First-principles data

Formula	Space group	Functional	Remark	Total-energy difference E − E_Fddd [meV/atom]
Sn2Rh	Pnma, orthorhombic	BEEF-vdW	doubtful: it includes the strain energy of another functional's geometry	55.46
Sn2Nb	I4/mmm, tetragonal	AM05	doubtful: it includes the strain energy of another functional's geometry	26.40